Ga3In3PSb5 [Cm], Cd-for-In substitution (Cd_In) (next to 1 P and 3 Sb), 1/9 substitution
functional: HSE06 hybrid DFT
calculated widest gap near the Fermi level: 0.322 eV
calculated gap between filled and empty levels: 0.000 eV

Ca2Nb2O7 [Fd-3m]
functional: HSE06 hybrid DFT
calculated widest gap near the Fermi level: 2.929 eV
calculated gap between filled and empty levels: 2.929 eV
observed: Ca2Nb2O7 (phase not stated): band gap = 4.3 eV (powder)

calcium zirconium titanium oxide (CaZrTi2O7) [C2], neutral vacancy on the O sublattice (V_O) (site 4 of 4), 33 atoms per supercell
functional: DSH
calculated widest gap near the Fermi level: 3.905 eV
calculated gap between filled and empty levels: 2.951 eV

alpha-O3W [P4/ncc], Cd-for-W substitution (Cd_W), 1/8 substitution
functional: DD-r2SCANH
remark: doubtful: the run may have ended in a false, metastable or unconverged electronic or spin state
calculated widest gap near the Fermi level: 0.890 eV
calculated gap between filled and empty levels: 0.000 eV
net spin moment of the cell: 2 μB
observed: O3W (P21/c): band gap = 2.7 eV (n-type)